Computed values

Compound  Space group  Case  Functional  Remark  Result
B-Ta2O5  C2/c  neutral Ta vacancy, 28-atom cell  DFT (PBEsol)  -  total spin magnetic moment of the cell 1 μ_B; highest spin magnetic moment among all atomic sites 0.348 μ_B
monoclinic MgGeO3  Cm  point defect Ga_Ge (6-fold site), 25% Ga-doped  BLYP+D3(BJ)  -  total spin magnetic moment of the cell 1 μ_B
LiNbO3-type LiTaO3  -  point defect Hf_Ta, 25% Hf-doped  DFT (PBEsol)  -  total spin magnetic moment of the cell 1 μ_B; highest spin magnetic moment among all atomic sites 0.131 μ_B
Sr2GaSbO6  P4/mbm  neutral Ga vacancy, 40-atom cell  DFT (PBEsol)  doubtful: the moment doesn't fit the electron count, so bands are partly filled on this k-mesh  total spin magnetic moment of the cell 1.71 μ_B; highest spin magnetic moment among all atomic sites 0.167 μ_B